Computed values

At the r²SCAN+rVV10 level, tetragonal Ag2 In1 Se4 Sr1 in I-42m shows a 4d-projected local density of states at the Fermi level per eV per silver atom of 0.21, a 4d-projected local density of states at the Fermi level per eV per strontium atom of 0.040, a 5s-projected local density of states at the Fermi level per eV per indium atom of 0.009, a 5p-projected local density of states at the Fermi level per eV per indium atom of 0.040 and a 4p-projected local density of states at the Fermi level per eV per selenium atom of 0.32. According to r2SCAN meta-GGA, tetragonal Cu1 Sb5 Ti10 in I422 has a σ_abs/V for a small spherical nanoparticle in water at λ = 400–700 nm of 16 μm²/μm³ and a σ_abs/V for a small spherical nanoparticle in water at λ = 700–1350 nm of 6.2 μm²/μm³. At the r²SCAN+rVV10 level, monoclinic Ir1 S3 Sn1 in P2_1/m shows a 5s-projected local density of states at the Fermi level per eV per tin atom of 0.24, a 5p-projected local density of states at the Fermi level per eV per tin atom of 0.18, a 5d-projected local density of states at the Fermi level per eV per iridium atom of 0.27 and a 3p-projected local density of states at the Fermi level per eV per sulfur atom of 0.22. At the HSE06 hybrid DFT level, monoclinic Ac1 Pm2 Te6 Tl3 in C2/m (remark: 4f levels left out) shows a computed band gap of 1.19 eV. According to HSE06 hybrid DFT, tetragonal Ge1 K2 O6 U1 in P4_2/m has a computed band gap of 4.31 eV. At the r2SCAN meta-GGA level, trigonal Ba3 Hf2 O9 Pb1 in P-3m1 shows an in-plane (ab) electron effective mass of 1.0 m_e and a conduction-band effective mass along c of 1.0 m_e. At the r2SCAN meta-GGA level, monoclinic Al3 C3 Ti4 Y2 in C2/c shows an average atomic basin volume of yttrium from Bader analysis of 15.1 Å³, an average atomic basin volume of titanium from Bader analysis of 10.3 Å³, an average atomic basin volume of aluminum from Bader analysis of 23.8 Å³ and an average atomic basin volume of carbon from Bader analysis of 14.7 Å³. At the r2SCAN meta-GGA level, trigonal F6 Li1 Na1 Sn1 in P-31c shows an atomic volume of 12.9 Å3/atom. According to r2SCAN meta-GGA, hexagonal Pd3 Pt3 Ti2 in P6_3/mmc has an E_f of -0.83 eV atom⁻¹. At the r2SCAN meta-GGA level, Ti8NiRh3 in P4/mmm shows an unscreened free-carrier plasma energy ħω_p of 3.64 eV, a smallest eigenvalue of the unscreened plasma frequency tensor of 2.31 eV, a lowest plasmon frequency of 11.36 eV, an opaque-surface solar absorptance α_sol of 39 %, a luminous transmittance T_lum for a 10 nm thin film of 15 % and a bandwidth of hyperbolic dispersion of 0.00 eV. According to r2SCAN meta-GGA, rhombohedral Am1 O6 Ra2 Sb1 in R-3m has an atomic volume of 16.2 Å3/atom. At the r2SCAN meta-GGA level, orthorhombic Ag2 Al9 Ca3 in Immm shows a bulk elastic modulus of 67 GPa. At the r²SCAN+rVV10 level, trigonal Br1 Ir1 La1 in P-3m1 shows a La 5d PDOS per atom integrated over occupied states of 1.8, an occupied La 5d band center relative to the Fermi level of -3.36 eV, a La 4f PDOS per atom integrated over occupied states of 0.2, an occupied La 4f band center relative to the Fermi level of -2.32 eV, an Ir 5d PDOS per atom integrated over occupied states of 8.0 and an occupied Ir 5d band center relative to the Fermi level of -2.84 eV. According to r2SCAN meta-GGA, monoclinic Am1 K1 O8 W2 in C2/m has an energy above the convex hull of 0.0 meV atom⁻¹, a cohesion energy of 6.12 eV atom⁻¹, a crystal density of 7.76 g/cm^3 and a SOC-corrected formation energy of -2.642 eV atom⁻¹. At the r2SCAN meta-GGA level, Na3LiZr2S6 in C2/m shows an electron effective mass along the b axis of 0.58 m_e, an effective mass mn* for electrons 13° away from [101] of 0.66 m_e and an effective mass mn* for electrons 10° away from [10−1] of 1.5 m_e. According to r2SCAN meta-GGA, monoclinic F6 K3 Sm1 in P2_1/c has an E_f of -3.54 eV atom⁻¹. At the r2SCAN meta-GGA level, monoclinic Ca2 Mg4 Zn3 in C2/m shows an imaginary dielectric function ε2 (interband only) at 0.5 eV of 70, an imaginary dielectric function ε2 (interband only) at 0.75 eV of 57, an imaginary dielectric function ε2 (interband only) at 1 eV of 55, an imaginary dielectric function ε2 (interband only) at 1.25 eV of 46, an imaginary dielectric function ε2 (interband only) at 1.5 eV of 39 and an imaginary dielectric function ε2 (interband only) at 2 eV of 18. According to r2SCAN meta-GGA, orthorhombic B1 C1 Sc1 in Immm has a C–C nearest-neighbor distance of 1.59 Å, a minimum B–C interatomic distance of 1.68 Å and a minimum Sc–B interatomic distance of 2.47 Å. According to r2SCAN meta-GGA, rhombohedral Co15 Cr2 Sc2 in R-3m has a computed band gap of 0.00 eV. At the r²SCAN+rVV10 level, tetragonal Br1 F4 N1 O1 in I4cm shows a minimum N–O interatomic distance of 1.08 Å and a minimum Br–F interatomic distance of 1.86 Å. At the r²SCAN+rVV10 level, orthorhombic Ag1 Bi1 Br2 S1 in Cmcm shows an electric field gradient Vzz at Ag of -12.2 ×10²¹ V/m², a η of the EFG at Ag of 0.19, an electric field gradient Vzz at Bi of 36.2 ×10²¹ V/m², a η of the EFG at Bi of 0.25, a magnitude of CQ(Bi) of 369 MHz and a max. NQR freq. (Bi) of 61.2 MHz. According to r2SCAN meta-GGA, PaPdCu4 in F-43m has a 6d-projected local density of states at the Fermi level per eV per protactinium atom of 0.63, a 5f-projected local density of states at the Fermi level per eV per protactinium atom of 1.61, a 4d-projected local density of states at the Fermi level per eV per palladium atom of 0.12 and a 3d-projected local density of states at the Fermi level per eV per copper atom of 0.12. At the r²SCAN shifted to the HSE06 gap level, KCo2Cr3S8 in C2/m shows a long-wavelength refractive index of 3.20, an electronic contribution to the dielectric constant of 10.2, a 589 nm refractive index of 4.59, a birefringence in the long-wavelength limit of 0.312, a Δn at 589 nm of 1.545 and a threshold energy for direct absorption of 1 per micrometer of 1.99 eV. According to r²SCAN+rVV10 shifted to the HSE06 gap, triclinic C8H16N6O6S2 in P-1 has a long-wavelength refractive index of 1.69, an electronic contribution to the dielectric constant of 2.84, a 589 nm refractive index of 1.71, a birefringence in the long-wavelength limit of 0.234, a Δn at 589 nm of 0.259 and a constringence of 34. At the r2SCAN meta-GGA level, orthorhombic Ba1 Ce1 F8 Tl2 in Pmmm shows a mh* along b of 2.0 m_e, a hole effective mass along a of 4.3 m_e and a c-axis hole mass mh,c of 26 m_e. At the r²SCAN+U level, Fe2GeO5 in Cmcm shows an average Fe Bader charge of 1.93 e, an average Ge Bader charge of 2.55 e and an average O Bader charge of -1.28 e. At the r2SCAN meta-GGA level, orthorhombic Al3 Mo1 Ti2 in Cmmm shows an unscreened free-carrier plasma energy ħω_p of 4.51 eV, a smallest eigenvalue of the unscreened plasma frequency tensor of 3.81 eV, a lowest plasmon frequency of 16.89 eV, an opaque-surface solar absorptance α_sol of 41 %, a luminous transmittance T_lum for a 10 nm thin film of 23 % and a bandwidth of hyperbolic dispersion of 0.00 eV. According to r2SCAN meta-GGA, Zr3O3N2 in Cmcm has an average Zr Bader charge of 2.54 e, an average O Bader charge of -1.37 e and an average N Bader charge of -1.75 e. According to r2SCAN meta-GGA, tetragonal Fe1 Nb1 Ru1 Zn1 in I-4m2 has an unscreened free-carrier plasma energy ħω_p of 2.61 eV, a smallest eigenvalue of the unscreened plasma frequency tensor of 2.52 eV, a lowest plasmon frequency of 15.48 eV, an opaque-surface solar absorptance α_sol of 41 %, a luminous transmittance T_lum for a 10 nm thin film of 19 % and a bandwidth of hyperbolic dispersion of 0.00 eV. According to r2SCAN meta-GGA, rhombohedral Al2 Ca2 Cu15 in R-3m has an average Ca Bader charge of 1.40 e, an average Cu Bader charge of -0.32 e and an average Al Bader charge of 1.04 e. According to r2SCAN meta-GGA, hexagonal Ga2 Hf1 Pt4 Sc1 in P-6m2 has an E_f of -1.09 eV atom⁻¹. At the r²SCAN + SOC level, hexagonal Br1 Ca5 O12 P3 in P6_3/m shows a spin-splitting energy ΔE (VB) of 0.00 meV, a valence-band spin-splitting strength αv of 0.00 eV Å, a conduction band spin-splitting energy of 0.00 meV and a linear spin-splitting coefficient of the conduction band of 0.00 eV Å.